DFT results

Calculations on ZrSi4C5 (space group P3m1) with optB88-vdW yield an electron effective mass of 0.66 m_0.

With MS0, we obtain for tetragonal MgZn2S3 (space group I-4m2) (+2.25% shear strain between [001] and [110]) a theoretical band gap of 3.10 eV.

Calculations on rhombohedral CdSnAsSb (space group R3m) (+4.5% uniaxial strain along [0001], other dimensions held) with HSE06 hybrid DFT yield a density of states within about 0.2 eV of the Fermi energy of 0.020 states/eV per atom, an E_strained − E_unstrained of 12.33 meV atom⁻¹ and a uniaxial tensile stress (negative in compression) of 2.467 GPa.

With DFT (PBEsol), we obtain for Rb2PdH2 (space group I4/mmm) an average volume per atom of 22.7 Å³/atom.

Calculations on hexagonal CdHOBr (space group P63mc) (+4.5% biaxial strain in the (0001) plane) with HISS yield a theoretical band gap of 3.55 eV.

With HSE06 hybrid DFT, we obtain for Ta3Ga (space group P4/mmm) an average volume per atom of 17.1 Å³/atom.

Calculations on tetragonal WMo2Pt (space group P42/mmc) (on the lattice of TiMo2Pt) with DFT (PBEsol) yield a density of states within about 0.2 eV of the Fermi energy of 0.915 states/eV per atom.

Calculations on Rb3WO3F3 (space group R3) (+3% shear strain between [1-100] and [11-20]) with HSE06+BSE yield a binding energy of the lowest zero-momentum exciton of 3.292 eV, an EX (lowest bright state) of 4.318 eV and an index of refraction at 589 nm (excitons included) of 1.675.

Calculations on tetragonal Al3Au4Zn (space group P4/mmm) with GAM yield an average volume per atom of 16.6 Å³/atom.

With AM05, we obtain for W2SO5 (space group P4mm) (+0.5% biaxial strain in the (110) plane) a theoretical band gap of 0.58 eV.

Calculations on orthorhombic CsAuO2 (space group Cmcm) with r²SCAN+D3(BJ)-ATM yield a highest phonon frequency at q = 0 for the cell used in the calculation of 602.0 cm-1.

With r2SCAN meta-GGA, we obtain for cubic ZnZrIrNi (space group F-43m) (on the lattice of MgZrIrNi) (remark: doubtful) a spin polarisation in the vicinity of the Fermi level of -19.40 % and a maximum local spin moment of 0.343 μ_B.

With r2SCAN meta-GGA, we obtain for monoclinic V2NbC2 (space group C2/c) an electron-phonon coupling constant λ of 0.373 and an electron mean free path at 300 K of 5.221 nm.

Calculations on tetragonal NiAuSn (space group I4/mmm) with MACE-MPA-0 (machine-learned potential) yield a lowest optical phonon frequency at Γ (imaginary shown as negative) of 55.90 cm-1.

With HSE06 hybrid DFT, we obtain for rhombohedral CaCu4Bi2 (space group R-3m) a density of states within about 0.2 eV of the Fermi energy of 0.169 states/eV per atom.

With HSE06 hybrid DFT, we obtain for trigonal MgBe2P2 (space group P-3m1) a theoretical minimum direct energy gap of 3.528 eV.